[r²SCAN+rVV10] Cd₂Sn₂Sb₃P(0 0 1) slab in C2, terminated by half a layer of Cd over Sb: mean surface energy = 0.67 J/m², mean tensile surface stress averaged over directions = 0.8 N/m
[r²SCAN+rVV10 with HSE06 band edges] Li₂Ba₂SbAs in P6̄m2, C atom occupying an As lattice site: emission width at 300 K (hole capture at charge -1) = 0.33 eV
[r²SCAN+rVV10 with HSE06 band edges] Si₂Se₃S in Cm, F atom occupying a Se lattice site, site 2a at 0.12 0 0.35, in the growth that favours it most: formation energy with Fermi level in mid gap = 1.71 eV
[HSE06 hybrid DFT] zinc blende SiGe in F4̄3m, C-F pair (C_Si–Fᵢ), an ordered alloy (remark: C_Si–F_i(+1) can rearrange into a lower defect): net spin moment (charge +1) = 0 μB
[r2SCAN meta-GGA] V₄Al₂₃ in P6₃/mmc, neutral missing Al atom, site 12k at 0.21 0.42 0.53, Al-rich: defect formation energy = 0.68 eV
[r2SCAN meta-GGA] Sc₆Sn₂C(1 1 0) slab in Fm3̄m, terminated by half a layer of Sc over Sc₂Sn₂C: outer atoms move out from slab middle (Sc) = -0.06 Å
[r2SCAN meta-GGA] Cd4OS3 in Pmn21, (110) surface, ending in S over Cd and S: outer atoms move out from slab middle (S) = 0.09 Å
[PBE0] cubic Sc2O3 in Ia-3, Al on Sc's site next to N on O's site (remark: Al_Sc–N_O(+5) can rearrange into a lower defect; the host may rearrange around Al_Sc–N_O(+5)): binding energy (positive if they attract) (Al_Sc(+1) + N_O(+4) → Al_Sc–N_O(+5)) = 0.63 eV
[r²SCAN+rVV10 with HSE06 band edges] HgBeTe₂ in I4̄2d, vanadium atom occupying a Hg lattice site (remark: further charges may be stable): emission width at 300 K (electron capture at charge +1) = 0.29 eV
[r2SCAN meta-GGA] Pd₂Sn(0 0 1) slab in Pnma, terminated by Pd over Sn: outer atoms move out from slab middle (Pd) = -0.21 Å
[HSE06 hybrid DFT] monoclinic HfO₂, Lu-Y pair (Lu_Hf–Y_Hf) (remark: the host may rearrange around Lu_Hf–Y_Hf(+2); the host may rearrange around Y_Hf(+1)): binding energy (positive if they attract) (Lu_Hf(+1) + Y_Hf(+1) → Lu_Hf–Y_Hf(+2)) = 1.12 eV
[r²SCAN with HSE06 band edges] Sr₅Ge₂N₆ in C2/c, C atom occupying a N lattice site, site 8f at 0.22 0.07 0.44, in equilibrium with the phases into which the crystal would decompose: formation energy with Fermi level in mid gap = 3.88 eV
[r²SCAN+U] K₂Co(HPO₃)₂·2H₂O(1 0 0) slab in C2/m, terminated by H over K: filled surface states above valence top = 0.16 eV, tensile surface stress averaged over directions = 0.2 N/m
[r²SCAN+rVV10 with HSE06 band edges] Y₂TeSe₂ in Immm, F atom occupying a Te lattice site: transition level above valence band (+1/0) = 2.11 eV, transition level below conduction band (+1/0) = 0.03 eV
[r²SCAN+rVV10] BaCaZnP₂(0 1 0) slab in Cmc2₁, terminated by Ba over P: outer atoms move out from slab middle (Ba) = -0.20 Å
[r2SCAN meta-GGA] Ta₂Mo₂C₃(2 0 1) slab in C2/m, terminated by Mo over C: outer atoms move out from slab middle (Mo) = -0.21 Å
[r²SCAN+rVV10] EuYbH₂I₂ in P4mm: sizes of spin moments (with spin-orbit coupling, Eu) = 6.65 μB, net spin moment (with spin-orbit coupling) = 6.97 μB per formula unit
[r²SCAN+rVV10] W2MoSe6 in P3m1, (0001) surface, ending in Se over Mo, Se and Se, from the bulk band edges: electron affinity = 4.04 eV
[r2SCAN meta-GGA] CeZn₃ in Pnma, dilute Se solute (remark: it replaces Zn; with a chemical potential of -0.3 eV for the replaced atom): heat of solution from its element = -2.25 eV
[r²SCAN+rVV10] In₂Te₂S(1 1 0) slab in Imm2, terminated by Te over In: surface energy = 0.45 J/m2
[r2SCAN meta-GGA] tetragonal Al₂S₃(0 0 1) slab, terminated by 2 S over 2 Al: outer atoms move out from slab middle (S) = 0.10 Å
[HSE06 hybrid DFT] ordered crystalline InGaZnO₄ in P2/m, diffusion of interstitial Ag, +2 charge state, unpaired electrons: 1 (remark: In r2SCAN a form with the displaced host atom further from the guest, or the host further rearranged, lies up to 0.2 eV below the lowest compact form): migration barrier (along [0 1 0]) = 0.76 eV
[r2SCAN meta-GGA] Hf₃ZrO₈ in P1̄, neutral missing O atom, site 2i at 0.05 0.48 0.62, O-rich: unrelaxed formation energy = 6.75 eV, change of net moment = 0.0 μB
[r²SCAN+rVV10] Rb₂SiAs₂(0 1 0) slab in Ibam, terminated by Rb over As: surface energy = 0.25 J/m2